First-principles data

formula & space group & system & theory & remark & result \\
\hline
orthorhombic TiSi2 (titanium disilicide) & Fddd & In diffusing by the vacancy mechanism, at a Si lattice site with a paired Si vacancy, cell axes ordered a < b < c, rich limits bounded by the pure elements or by spontaneously forming vacancies, no competing compounds included & optB86b-vdW on r²SCAN geometries & the same calculation in r2SCAN missed its lab check; diffusion in real samples may be far faster & activation energy of diffusion with equilibrium vacancies, Ti-rich 2.13 eV; activation energy of diffusion with equilibrium vacancies, Si-rich 2.96 eV \\
Mo ad-cluster of 6 atoms on Ru(0001) & - & adsorbed without reacting with the surface & RPBE & the same calculation in r2SCAN+rVV10 missed its lab check & energy of the heaped or upright form less the flat-lying form 0.95 eV \\
monoclinic hafnia & P2_1/c & Pd substituting for Hf, charge state -2 & r²SCAN & such values missed their lab check, which had only other elements; the frozen core may make Hf's shifts 10 to 20% too large & defect-induced change in the 4f binding energy of one hafnium atom 2.9 Å from the center of the defect (initial-state model, relative to the perfect crystal) -0.31 eV; defect-induced change in the 4f binding energy of one hafnium atom 3.1 Å from the center of the defect (initial-state model, relative to the perfect crystal) -0.31 eV; initial-state ΔEB(Hf 4f), defective minus perfect crystal, for a single atom 3.5 Å from the defect centre (lower signed value of 2 site types there) -0.59 eV; initial-state ΔEB(Hf 4f) w.r.t. perfect crystal (one atom at r = 3.5 Å from defect center, higher-valued of 2 site types at this r) -0.36 eV; initial-state ΔEB(Hf 4f), defective minus perfect crystal, for a single atom 3.6 Å from the defect centre (lower signed value of 2 site types there) -0.52 eV; initial-state ΔEB(Hf 4f) w.r.t. perfect crystal (one atom at r = 3.6 Å from defect center, higher-valued of 2 site types at this r) -0.46 eV \\
V atom adsorbed on divacancy-defective free-standing graphene & - & adsorption configuration, supercell of 70 atoms excluding the adatom & r²SCAN+rVV10 & - & work function of the face carrying the atom 4.10 eV \\
gas-phase ion-pair dissociation e⁻ + RuH2Cl2 → RuH2Cl⁺ (rearranged) + Cl⁻ + e⁻ & - & - & PBE0-D3(BJ)//ωB97X-D3(BJ) & not checked against measurements; a ground state's spin is unsure & thermodynamic threshold (T = 0 K) 8.44 eV \\
reaction Co(CO)* → Co* + CO* on Si-terminated CoSi2(111) precovered with 2.7 Co per nm² & - & slab area 1.12 × 10⁻¹⁴ cm² per cell & r²SCAN+rVV10//rev-vdW-DF2 & this method puts whole depositions too far uphill; may include the slab's own magnetism; the program warned about an electronic state & reaction energy relative to isolated adsorbed species, without coadsorbate interactions 0.02 eV \\
GaAs (gallium(III) arsenide) & F-43m & ordered alloy formed by replacing 1 out of every 8 Ga atoms with Si, F-43m Ga7SiAs8 cell, zero net charge, [111] tensile loading, transverse and shear stresses relaxed & r²SCAN & - & separation of the gallium–arsenic neighbours most extended by the load at 0% applied tensile strain 2.457 Å; separation of the gallium–arsenic neighbours most extended by the load at 1% applied tensile strain 2.471 Å; separation of the gallium–arsenic neighbours most extended by the load at 2.5% applied tensile strain 2.495 Å; separation of the gallium–arsenic neighbours most extended by the load at 5% applied tensile strain 2.540 Å; separation of the gallium–arsenic neighbours most extended by the load at 7.5% applied tensile strain 2.594 Å; separation of the gallium–arsenic neighbours most extended by the load at 10% applied tensile strain 2.655 Å \\
wurtzite AlN with Y on 8.33% of the cation sites & - & stress-free, one quasi-random Al44Y4N48 cell & r²SCAN+rVV10 & - & density ρ 3.516 g/cm3; effective polar phonon frequency for E ⊥ c 637 cm⁻¹; effective polar phonon frequency along c 567 cm⁻¹ \\
methylated amorphous SiO2 (a model of SiOCH), with 2.8 Si-CH3 and 1.4 OH per nm², carrying the product of O-H* + Ru(PhEt)(Et-chd) → O-Ru(PhEt)(Et-chd·H)* & - & reaction Ru(PhEt)(Et-chd·H)* + H2 → RuH(PhEt)* + Et-chd·H2, 10 Pa gas pressure, 1.45 nm² cell & transition-state theory on rev-vdW-DF2//r²SCAN+rVV10 & not checked against measurements; a higher saddle may lie on the way; a lower path may exist; an unconfirmed saddle; its electronic state is in doubt; one patch of a glass that a learned potential made; the slab may have a lower form; with estimated vibrations & log10 of the net rate per site in s⁻¹ at 150 °C, ignoring competing reactions -13.9; log10 of the net rate per site in s⁻¹ at 250 °C, ignoring competing reactions -10.7; log10 of the net rate per site in s⁻¹ at 350 °C, ignoring competing reactions -8.5; log10 of the net rate per site in s⁻¹ at 450 °C, ignoring competing reactions -6.9 \\
Zn and Zr co-doped wurtzite GaN (16.7% and 16.7% of cation sites, respectively) & - & zero stress, one Ga32Zn8Zr8N48 special quasirandom structure (SQS) & GGA-PBEsol & not checked against measurements & longitudinal acoustic velocity along c (open circuit) 6.79 km s⁻¹ \\
bare W(110) slab & - & reaction Hf(MeCp)2Me(OMe) → Hf(MeCp)2(OMe)* + Me* (Hf(MeCp)2Me(OMe) = methoxo(methyl)bis(methylcyclopentadienyl)hafnium) at a full inhibitor layer of trimethoxy(propyl)silane (bound by Si(nPr)(OMe)3 → SiC5H13O2* + CH2O* + ½ H2; 2.0 per nm²), less one molecule per cell,, 1.48 nm² of surface per supercell & rev-vdW-DF2//r²SCAN+rVV10 & not checked against measurements; from a constrained structure, not a true saddle; the reference layer relaxed to a lower form & ETS relative to the separated reactants -0.98 eV; activation barrier relative to the adsorbed state 0.57 eV; increase in TS energy caused by the inhibitor, relative to the uninhibited surface, each at its best site 1.56 eV \\
S on Se's site in free-standing monolayer 2H-WSe2 & - & - & r²SCAN+rVV10 & a lower bound, as the guest's own compounds aren't counted; not checked against measurements & E^f[D^0] at the W-rich limit, with α-S as the S reservoir -1.27 eV; E^f[D^0] at the Se-rich limit, with α-S as the S reservoir -0.46 eV \\
interstitial H atom at the (310) boundary of a Σ5 [001] symmetric tilt bicrystal of CsCl-type RuAl & - & areal solute density 1.18 atoms/nm² & r²SCAN & - & minimum H-Ru distance 1.84 Å; Q_Bader of solute H -0.26 e; segregation-induced normal expansion of the grain boundary, relative to the undecorated boundary 0.03 Å \\
pair of neutral Ti and Lu atoms in vacuum & - & spin treatment: unrestricted, state: lowest found & scalar-relativistic Hartree-Fock & unlike r2SCAN's & net number of unpaired electrons at 0.9 Å 3; net number of unpaired electrons at 1 Å 3; net number of unpaired electrons at 1.2 Å 5; net number of unpaired electrons at 1.3 Å 5; net number of unpaired electrons at 1.4 Å 5; net number of unpaired electrons at 1.5 Å 5 \\
4H-silicon carbide & - & complex of Ge substituting for Si and a C-on-Si antisite defect, 4H polytype, charge 0, Cs symmetry, local vibrational mode: the 4th highest of 4, mainly a stretch of C-C, in a phonon gap & r²SCAN & its lab check passed, but had no case like this & ω_harm 685 cm⁻¹; harmonic LVM frequency (defect carbon as ¹³C instead of ¹²C) 682 cm⁻¹; harmonic wavenumber for ¹²C → ¹³C substitution at a site 1.68 Å from the C atom of the defect 673 cm⁻¹ \\
Si(110) with adsorbed H covering the rest of the surface & - & band of the antisymmetric Si-H stretch of SiH2 bonded to Cl and Si (one mode per cell) at the reacting site after the step SiH2Cl2(g) → SiH2Cl* + Cl* (at two bonded surface atoms (bare Si and bare Si)), computational cell 1.3 nm² in area & GGA-PBEsol & not checked against measurements; the product may have lower forms & per-cell infrared absorption intensity for light polarized normal to the surface 0.9 km/mol \\